{"formula": "Pt2PdIn", "sg": "P21/m, #11", "xc": "r2SCAN meta-GGA", "maximum ρλ over the transport axes [×10⁻¹⁶ Ω m²]": 15.6}
{"formula": "YFeNi", "sg": "Imma, #74", "xc": "r2SCAN meta-GGA", "maximum ρλ over the transport axes [×10⁻¹⁶ Ω m²]": 15.3, "transport spin polarization [%]": 18}
{"formula": "Ta2Fe3Ir", "sg": "P63/mmc, #194", "xc": "r2SCAN meta-GGA", "maximum ρλ over the transport axes [×10⁻¹⁶ Ω m²]": 19.2}
{"formula": "LaAl2", "sg": "Imma, #74", "xc": "r2SCAN meta-GGA", "maximum ρλ over the transport axes [×10⁻¹⁶ Ω m²]": 23.5, "transport spin polarization [%]": 13}
{"formula": "MnPt2Ga2", "sg": "Pmmn, #59", "xc": "r2SCAN meta-GGA", "maximum ρλ over the transport axes [×10⁻¹⁶ Ω m²]": 18.5, "transport spin polarization [%]": 40}
{"formula": "BaMg6Au3", "sg": "P21/m", "xc": "r2SCAN meta-GGA", "maximum ρλ over the transport axes [×10⁻¹⁶ Ω m²]": 36.6}
{"formula": "Sc4Co2NiIr", "sg": "R-3m, #166", "xc": "r2SCAN meta-GGA", "maximum ρλ over the transport axes [×10⁻¹⁶ Ω m²]": 16.2, "transport spin polarization [%]": 59}
{"formula": "Ca3Mg7Pd4", "sg": "C2/m, #12", "xc": "r2SCAN meta-GGA", "maximum ρλ over the transport axes [×10⁻¹⁶ Ω m²]": 20.9}
{"formula": "CuAu5Al4", "sg": "Immm, #71", "xc": "r2SCAN meta-GGA", "maximum ρλ over the transport axes [×10⁻¹⁶ Ω m²]": 17.2}
{"formula": "La8Cu2Al", "sg": "C2/m, #12", "xc": "r2SCAN meta-GGA", "maximum ρλ over the transport axes [×10⁻¹⁶ Ω m²]": 31.2}
{"formula": "AgTe2Se4", "sg": "P-1, #2", "xc": "r²SCAN+rVV10", "maximum ρλ over the transport axes [×10⁻¹⁶ Ω m²]": 40.8}
{"formula": "Gd2PtAl6Si4", "sg": "R-3m, #166", "xc": "r2SCAN meta-GGA", "maximum ρλ over the transport axes [×10⁻¹⁶ Ω m²]": 91.2, "transport spin polarization [%]": 8}
{"formula": "MgCuGa2", "sg": "Cmcm, #63", "xc": "r2SCAN meta-GGA", "maximum ρλ over the transport axes [×10⁻¹⁶ Ω m²]": 17.7}
{"formula": "Er2Au2Sn", "sg": "P42/mnm", "xc": "r2SCAN meta-GGA", "maximum ρλ over the transport axes [×10⁻¹⁶ Ω m²]": 40.6}
{"formula": "Sr3Zn2Al2", "sg": "Pbcm, #57", "xc": "r2SCAN meta-GGA", "maximum ρλ over the transport axes [×10⁻¹⁶ Ω m²]": 137}
{"formula": "Ca2YMgO", "sg": "P4/mmm, #123", "xc": "r2SCAN meta-GGA", "maximum ρλ over the transport axes [×10⁻¹⁶ Ω m²]": 41.0}
{"formula": "β-WB", "xc": "r2SCAN meta-GGA", "maximum ρλ over the transport axes [×10⁻¹⁶ Ω m²]": 9.24}
{"formula": "ZrRh2", "sg": "P63/mmc, #194", "xc": "r2SCAN meta-GGA", "maximum ρλ over the transport axes [×10⁻¹⁶ Ω m²]": 23.5}
{"formula": "VFe6Al5", "sg": "C2/m, #12", "xc": "r2SCAN meta-GGA", "maximum ρλ over the transport axes [×10⁻¹⁶ Ω m²]": 56.1}
{"formula": "Pt2Cu5B", "sg": "Pbam, #55", "xc": "r2SCAN meta-GGA", "maximum ρλ over the transport axes [×10⁻¹⁶ Ω m²]": 12.7}
{"formula": "La3AuN", "sg": "Pnma, #62", "xc": "r²SCAN+rVV10", "maximum ρλ over the transport axes [×10⁻¹⁶ Ω m²]": 31.2}
{"formula": "Sc4Ni2RhCu", "sg": "R-3m, #166", "xc": "r2SCAN meta-GGA", "maximum ρλ over the transport axes [×10⁻¹⁶ Ω m²]": 11.2}
{"formula": "ErPdAl", "sg": "Pnma, #62", "xc": "r2SCAN meta-GGA", "maximum ρλ over the transport axes [×10⁻¹⁶ Ω m²]": 26.2}
{"formula": "LaGaSb2", "sg": "P6/mmm, #191", "xc": "r²SCAN+rVV10", "maximum ρλ over the transport axes [×10⁻¹⁶ Ω m²]": 59.9}